With r²SCAN, we obtain for an ordered alloy with As on 1 of 16 W sites in W (space group Im-3m, No. 229) (neutral W15As supercell, space group Pm-3m, uniaxial tension along [100], transverse stresses relaxed) a true stress at 14.2% elongation of 25.6 GPa, a true stress at 15% elongation of 25.5 GPa, a true stress at 16.2% elongation of 24.8 GPa and a true stress at 17.5% elongation of 23.8 GPa.

Calculations on GaSb (gallium antimonide) (space group F-43m, No. 216) (uniaxial tension along [100] superimposed on a constant hydrostatic tensile stress of 2 GPa, other stress components relaxed, stress and strain relative to the hydrostatic state) with PBEsol yield a true stress at 30% elongation of 10.4 GPa.

With r²SCAN, we obtain for BaF2 (barium fluoride) (space group Fm-3m, No. 225) (CaF2-type, under uniaxial tensile stress along [110]) (remark: past the first instability in r2SCAN) a true stress at 32.5% elongation of 8.87 GPa.

Calculations on an ordered alloy with Sn on 1 of 16 Ge sites in Ge (space group Fd-3m) (neutral Ge15Sn cell of symmetry R3m, in tension along [111], other stresses relaxed) with r²SCAN yield a true stress at 15% elongation of 13.3 GPa, a true stress at 17.5% elongation of 13.4 GPa and a true stress at 20% elongation of 13.1 GPa.

With r²SCAN, we obtain for an ordered alloy with Ca on 1 of 16 Mo sites in Mo (space group Im-3m, No. 229) (neutral Mo15Ca supercell, space group Pm-3m, uniaxial tension along [100], transverse stresses relaxed) a true stress at 1% elongation of 3.38 GPa, a true stress at 2.5% elongation of 8.06 GPa, a true stress at 5% elongation of 14.8 GPa, a true stress at 7.5% elongation of 20.1 GPa, a true stress at 10% elongation of 23.9 GPa and a true stress at 12.5% elongation of 25.7 GPa.

Calculations on TiSi2 (titanium silicide) (space group P6_222, No. 180) (C40 structure, uniaxial tension along [0001], all other stress components relaxed) with r²SCAN (remark: past the first instability in r2SCAN) yield a true stress at 12.5% elongation of 31.7 GPa, a true stress at 15% elongation of 34.1 GPa, a true stress at 17.5% elongation of 35.3 GPa, a true stress at 20% elongation of 35.5 GPa, a true stress at 22.5% elongation of 35.0 GPa and a true stress at 25% elongation of 33.6 GPa.

Calculations on intermetallic PtAl2 (space group Fm-3m, No. 225) (CaF2-type lattice, uniaxial strain perpendicular to (100), no lateral (Poisson) relaxation) with r²SCAN (remark: past the first instability in r2SCAN) yield a true stress at 45% elongation of 32.2 GPa, a true stress at 48% elongation of 32.2 GPa, a true stress at 51% elongation of 32.0 GPa, a true stress at 54% elongation of 31.6 GPa and a true stress at 57% elongation of 31.1 GPa.